A Co–Zn defect pair (Co_i–Zn_Si) in diamond cubic Si (charge -1, spin 1, about C3v symmetry, nucleus: Co with 1 Zn at 2.40 Å and 9 Si at 2.48 to 2.78 Å, part of the defect and with the most spin) was studied in PBEsol on HSE06 geometries (remark: transition-metal guests' couplings missed their lab check; the orbital term is left out, and may be large), where its one-third of the trace of the ⁵⁹Co hyperfine tensor equals -95.4 MHz and its ⁵⁹Co anisotropic HFCC T (A_∥ = a_iso + 2T) equals 16.9 MHz.
Co on Zr's site in monoclinic ZrO2 [P21/c] (charge 0, spin 5/2, about C1 symmetry, nucleus: Co with 6 O at 1.84 to 2.15 Å, part of the defect and with the most spin) was studied in DD-PBE0 on HSE06 geometries (remark: transition-metal guests' couplings missed their lab check; the orbital term is left out, and may be large), where its one-third of the trace of the ⁵⁹Co hyperfine tensor equals -126 MHz and its ⁵⁹Co anisotropic HFCC T (A_∥ = a_iso + 2T) equals 35.3 MHz.
Substitutional Co (Co_Ge) in diamond-cubic Ge (at the measured lattice, charge 0, spin 1/2, about C3v symmetry, nucleus: Co with 4 Ge at 2.35 to 2.38 Å, part of the defect and with the most spin) was studied in DD-PBE0 on HSE06 geometries (remark: transition-metal guests' couplings missed their lab check; may be spin-contaminated; the orbital term is left out, and may be large), where its one-third of the trace of the ⁵⁹Co hyperfine tensor equals -78.7 MHz and its ⁵⁹Co anisotropic HFCC T (A_∥ = a_iso + 2T) equals 63.5 MHz.
Within r²SCAN on HSE06 geometries, Co replacing Hf (Co_Hf) in HfZrO4 [Pc] (polar orthorhombic phase, Hf and Zr in alternate (001) planes, charge 0, spin 5/2, about C1 symmetry, nucleus: Co with 6 O at 1.96 to 2.09 Å, part of the defect and with the most spin) (remark: transition-metal guests' couplings missed their lab check; a lower, rearranged state exists; the orbital term is left out, and may be large; in a test radical the isotropic part was over 25% off the all-electron value) is found to have a one-third of the trace of the ⁵⁹Co hyperfine tensor of -125 MHz and a ⁵⁹Co anisotropic HFCC T (A_∥ = a_iso + 2T) of 23.6 MHz.